{"compound": "GaAlO3", "space_group": "R-3", "system": "at 4.5 GPa", "method": "PBEsol", "lattice parameter a [Å]": 4.858, "c-axis length [Å]": 13.16, "ρ [g cm⁻³]": 5.358, "mean NN distance [Å]": 1.871, "minimum first-shell distance around O [Å]": 1.863, "maximum first-shell bond length around oxygen [Å]": 2.088}
{"compound": "AuInSSe", "space_group": "P3m1", "method": "PBE+D3", "theoretical E_gap [eV]": 0.0}